First-principles data

Ge4STeSe2 (Pm), -0.5% biaxial strain in the (001) plane by rVV10 => total energy per atom referenced to zero strain 0.361 meV/atom, average in-plane normal stress (+ tensile, − compressive) -0.434 GPa
GeSi3 (Cm, no. 8), -3% biaxial strain in the (001) plane by GFN1-xTB (tight binding) => total energy per atom referenced to zero strain 23.11 meV/atom, average in-plane normal stress (+ tensile, − compressive) -5.674 GPa